According to r2SCAN, TaNbFe₂B₂ (Amm2) has a lattice parameter a of 3.070 Å, a cell length b of 3.225 Å and a c-axis length of 13.94 Å.
According to PBEsol, a neutral As antisite on the Sb site in In₄As₃Sb (P1) (32 atoms per supercell, pure elements as reference) has a formation energy E_f of -0.25 eV.
At the PBEsol level, the SnGe₅ (100) surface (Cmc2₁) (d_slab = 12.3 Å, hydrogen termination) shows an E_surf with the bulk solid and H₂ molecules as reference states of 0.353 J m⁻².
According to r2SCAN, the Ag₈P (110) surface (I4/mmm) (12.1 Å thick layer) has a work function of 4.26 eV.
According to PBEsol+D3(BJ), a 2D sheet of InGeTe (R3̄m) (2-layer slab) (remark: doubtful) has a work function of 4.78 eV.
According to PBEsol, a sheet of Ge9S9AsSe8 (far pair) has an average DOS within approximately ±0.4 eV of the Fermi level of 0.062 states/eV per atom.
According to PBEsol, BaTiAs₂O₈ (P3̄) has an average volume per atom of 14.3 Å³ per atom.
According to HSE06+D3(BJ), Te substituting for Se (3-fold site) in Sb8Se3 (C2/m) (1 in 9) has a substitutional energy of 0.21 eV.
According to DSH, KSrRhH6 (F-43m) has a calculated maximum bandgap in the neighbourhood of the Fermi energy of 5.796 eV and a calculated energy of the lowest unoccupied state relative to the highest occupied state of 5.796 eV.
According to rVV10, the CeAu₄Zn₂ (100) surface (I4/mmm) (6.9 Å thick layer) has a work function of 4.70 eV.
At the HSE12 level, the Hg₂Zn₂STe₃ (010) surface (Cm) (8.7 Å thick layer) shows a calculated minimum vertical band gap of 2.189 eV.
According to TM, ZrHfS3Te (Cm) has an average DOS within approximately ±0.4 eV of the Fermi level of 0.187 states/eV per atom.
At the rMS-RPBEl level, a Bi-for-Mg substitution in Mg₂AgInS₄ (I4̄2m) (site fraction 1/10) (remark: doubtful: it includes the strain energy of another functional's geometry) shows a substitutional energy of 4.43 eV.
At the SevenNet-0 (machine-learned potential) level, U₄CoPt₃Sn₂ (Amm2) shows a formation energy per atom of -0.52 eV/atom.
According to r2SCAN, Na₂Li₂SrP₂ (R3̄m) has a formation energy per atom of -0.83 eV/atom.
At the r2SCAN level, neutral He at an interstitial site in Ca₄Sn₃GeN₈ (R3̄m) (periodic cell with 32 atoms) shows a greatest distance moved by any host atom of 0.126 Å.
At the HISS level, the (010) surface of CdZnS2 (Pmc21) (20.6 Å film) shows an ionization energy of 6.84 eV.
At the HSE06+D3(BJ) level, a neutral Te antisite on the In site in InBi₂Te₄ (R3̄m) (periodic cell with 28 atoms) shows an average DOS within approximately ±0.4 eV of the Fermi level of 0.280 states/eV per atom.
According to HSE06, the Ti₃Zn₂N (001) surface (P4₁32) (6.8 Å thick layer) (remark: doubtful: it includes the strain energy of another functional's geometry) has a specific surface energy of 2.16 J m⁻².
At the WC level, a neutral Ag vacancy in Au₃Ag (Cmmm) (periodic cell with 32 atoms) shows an average DOS within approximately ±0.4 eV of the Fermi level of 0.274 states/eV per atom.
According to optB88-vdW, Nb4Pd8TlInGa2 (Fmmm) has a calculated bandgap energy of 0.00 eV.
At the r2SCAN level, V substituting for Mg in chalcopyrite MgSiAs2 (I-42d) (1 in 10) shows a lattice parameter a of 5.910 Å, a c-axis length of 10.67 Å, an average distance from the dopant site to its 4 nearest neighbors of 2.536 Å and a change in cell volume per atom of -0.391 %.
At the HSE06 level, a neutral As vacancy (site 3 of 4) in GaAl₅As₄Sb₂ (P3m1) (periodic cell with 48 atoms) (remark: doubtful) shows a net spin magnetization integrated over the cell of 0.500 μ_B and a largest local magnetic moment (spin contribution) of 0.039 μ_B.
At the r2SCAN level, a Sb-for-Ta substitution in TaMoSi₂C₄ (P3m1) (site fraction 1/4) shows an average DOS within approximately ±0.4 eV of the Fermi level of 0.328 states/eV per atom.